First-principles data

TASK predicts that a single oxygen vacancy with an added NH unit near the amorphous SiO₂/amorphous InGaZnO₄ heterointerface (in the amorphous InGaZnO₄, 0.8 Å away from interface 1) (remark: one site in one model; includes a wider rearrangement of the stack; the same calculation in HSE06 missed its lab check) has a (+2/0) charge transition level above the a-InGaZnO₄ VBM of 0.28 eV.